DFT results

Crystal	Case	Functional	Remark	Result
adsorbate-free Cu(111)	surface Cu atom (bonded to 9 Cu, and to Cl of the adsorbate; 0.1 Å above the adsorbate-free surface's top heavy atom; one of 3 alike) beside intact adsorbed Al2Cl6, surface concentration Γ = 1.14 nm⁻²	r²SCAN ΔSCF on r²SCAN+rVV10 geometries	its lab check passed, but had no case like this; partly dissociated, with a bond stretched by over 18%; at best metastable, as a reacted form is lower	core-level Cu 2p3/2 binding energy (from the Fermi level, calibrated to one measured line) 932.60 eV; core-level Cu 2p3/2 binding-energy shift (relative to the substrate's own line) -0.20 eV; initial-state part of the Cu 2p3/2 shift (relative to the substrate's own line) -0.33 eV; final-state (screening) part of the Cu 2p3/2 shift (relative to the substrate's own line) 0.13 eV
CH3CH2I* → CH2CH2I* + H* on Cp-precovered Mo(110) (2.3 Cp/nm²)	1.75 nm² surface supercell	RPBE//rev-vdW-DF2	not checked against measurements; an adsorbed state may be short-lived	reaction energy (each species adsorbed separately) 0.27 eV
OH-terminated a-SiO2, 4.1 OH/nm²	etch step (*O)2Si(OH)2 + HF(g) + H2O(g) → (*O)SiF(OH)2 + *OH + H2O(g) (HF breaking the Si-O back bond, with H2O as the proton's relay), one Si at the site coordinated before the step to O at 1.60, 1.63, 1.64 and 1.64 Å, 1.45 nm² simulation cell	rev-vdW-DF2//r²SCAN+rVV10	not checked against measurements; one patch of a glass that a learned potential made; one site of one small amorphous model; the surface is metastable, as it has a lower form	co-adsorption energy of both molecules before reaction (negative if bound) -1.37 eV; reaction energy (from the separated reactants to the separated products) -0.46 eV; reaction energy (from the separated reactants to the separated products, at the best site found) -0.81 eV; reaction energy (from the separated reactants to the adsorbed products, before desorption) -1.07 eV
bare Al(111)	band of the Al-N stretch of N bonded to Al and two C (mixed with the symmetric N-C stretch of CH3 bonded to N; one mode per cell) at the reacting site after the step SiMe3(NMe2) → SiMe3* + NMe2*, 1.1 nm² cell	GGA-PBEsol	such values missed their lab check in r2SCAN+rVV10; the product may have lower forms	harmonic wavenumber 559 cm-1